Calculated properties

- InGaZnO₄ in the amorphous phase, O atom (bonded to 2 Ga and 1 Zn at 1.82 to 1.94 Å), sample 7, generated by quenching, no defect introduced: r²SCAN (remark: such values missed their lab check; a learned potential made the glass) C_Q(¹⁷O) 3.76 MHz, quadrupolar asymmetry 0.46
- amorphous In-Ga-O with In:Ga = 2:1, O atom (bonded to 3 In and 1 Ga; to 3 In without the defect; 2.58 Å from the defect) at interstitial H (charge -1; as H on metal; nearest metals In at 1.8 Å, In at 2.2 Å, Ga at 2.3 Å, In at 2.6 Å and Ga at 3.5 Å): HSE06 on r2SCAN geometries (remark: such values missed their lab check; a learned potential made the glass; usually not the lowest form at this charge) C_Q(¹⁷O) 3.12 MHz
- amorphous Ga-Zn-O with Ga:Zn = 1:1, O atom (bonded to 1 Ga and 3 Zn; 2.97 Å from the defect) at an O vacancy holding one H (charge +1; as H on metal; the missing O was bonded to 1 Ga and 3 Zn; nearest metals Zn at 1.7 Å, Zn at 1.8 Å, Zn at 2.6 Å, Ga at 3.2 Å and Ga at 3.2 Å): HSE06 on r2SCAN geometries (remark: such values missed their lab check; a learned potential made the glass; includes a lasting rearrangement of the glass) C_Q(¹⁷O) 1.72 MHz
- amorphous Ga2O3, O atom (bonded to 3 Ga; 2.57 Å from the defect) at an O vacancy holding one H (charge +1; as H on metal; the missing O was bonded to 3 Ga; nearest metals Ga at 1.8 Å, Ga at 1.9 Å, Ga at 2.4 Å, Ga at 3.3 Å and Ga at 3.6 Å): r²SCAN (remark: such values missed their lab check; a learned potential made the glass) C_Q(¹⁷O) 4.43 MHz, quadrupolar asymmetry 0.09
- amorphous InGaZnO_x (In/Ga/Zn molar ratio 3/1/2), O atom (bonded to 3 In and 1 Zn at 2.07 to 2.30 Å), sample 3, generated by quenching, no defect introduced: LAK on r2SCAN geometries (remark: such values missed their lab check; a learned potential made the glass; the sign means little, as η is near 1) C_Q(¹⁷O) -2.18 MHz
- amorphous InGaZnO_x (In/Ga/Zn molar ratio 1/2/1), O atom (bonded to 2 In and 1 Ga at 1.86 to 2.07 Å), sample 4, generated by quenching, no defect introduced: LAK on r2SCAN geometries (remark: such values missed their lab check; a learned potential made the glass) C_Q(¹⁷O) 4.65 MHz
- amorphous InGaZnO_x (In/Ga/Zn molar ratio 10/1/1), O atom (bonded to 3 In; 3.86 Å from the defect) at interstitial H (charge -1; as a hydroxyl; nearest metals In at 2.6 Å, Ga at 2.6 Å, Ga at 2.8 Å, In at 2.8 Å and In at 3.1 Å): HSE06 on r2SCAN geometries (remark: such values missed their lab check; a learned potential made the glass; it may ionize in a larger cell; metals trap two of the electrons, and in HSE06 such forms are almost never as stable as charge +1; includes a lasting rearrangement of the glass) C_Q(¹⁷O) 4.60 MHz
- amorphous In-Ga-O with In:Ga = 1:5, O atom (bonded to 1 In and 2 Ga at 1.85 to 2.16 Å), sample 2, generated by quenching, no defect introduced: HSE06 on r2SCAN geometries (remark: such values missed their lab check; a learned potential made the glass) C_Q(¹⁷O) 5.86 MHz